Q: What does rev-vdW-DF2 give for an atomically thin sheet of GeBrI?
A: The ΔEf is -0.66 eV per atom.

Task: estimate the r2SCAN result for WSeS (P-6m2) (4 + 4 superlattice).
Answer: directionally averaged hole effective mass (harmonic mean) 0.765 m0

Q: What does HSE06 give for an atomically thin sheet of Y₂Te₂Se (2L, θ = 180°, Te atop Y)?
A: The calculated Eg (direct) is 1.983 eV.

Task: estimate the LDA result for SrGe2 (P6/mmm).
Answer: density ρ 5.369 g/cm3, mean nearest-neighbour distance 2.797 Å, a 4.384 Å, unit-cell edge length c 4.328 Å and average distance from Sr to its 12 nearest neighbors 3.330 Å

As measured, HfO2 (phase not stated) has an electronic permittivity of 4 (refractive index squared) and a refractive index of 2.08 (at 600 nm, 298 K).
Q: What does PBEsol give for rutile HfO2 (P42/mnm)?
A: The mean clamped-ion dielectric constant is 4.724, the static refractive index n(0) averaged over directions is 2.173 and the birefringence (ne − no) is 0.134.

Q: What does HSE06 give for CdHgS2 (P3m1) (1 + 1 superlattice)?
A: The calculated energy gap is 0.82 eV.

Q: What does PBE give for FeCoB₂ (Pbcm) (superlattice period 2 + 2) (remark: not the ground state)?
A: The mean atomic volume is 7.9 Å3/atom.

Task: estimate the PBE result for ordered Nb₂Al₀.₅Ga₀.₅C (P6̄m2) (superlattice period 3 + 3).
Answer: mean atomic volume 14.6 Å3/atom

Task: estimate the PBE result for Bi₂ScFeO₆ (R3) (superlattice period 1 + 1).
Answer: largest local magnetic moment (spin contribution) 3.928 μB

Task: estimate the PBE result for ordered Al₀.₅In₀.₅GaNAs (Pm) (superlattice period 1 + 1).
Answer: ΔEf -0.22 eV per atom

When GaAs (F-43m) is measured, the bulk modulus is 75.5 GPa (300 K, adiabatic).
Q: What does PBE give for GaAs?
A: The compression modulus is 61 GPa.

Task: estimate the PET-MAD-S 1.6 (machine-learned potential) result for Ga₂NP (P3m1).
Answer: ΔEf -0.31 eV per atom

Task: estimate the SevenNet-l3i5 (machine-learned potential) result for Mg2TeSe (P4/mmm) (1 + 1 superlattice).
Answer: mean atomic volume 23.8 Å3/atom

Task: estimate the PBE result for Fe2CuPtNi4 (P2/m) (1 + 1 superlattice).
Answer: mean atomic volume 12.0 Å3/atom

Q: What does PBEsol give for LiAgGa₂O₄ (P3m1) (superlattice period 2 + 2)?
A: The calculated energy gap is 0.00 eV.

Q: What does r2SCAN give for ordered In₀.₂₅Ga₀.₅Al₀.₂₅As₀.₅P₀.₅ (Pm) (superlattice period 1 + 1)?
A: The directionally averaged hole effective mass (harmonic mean) is 0.209 m0.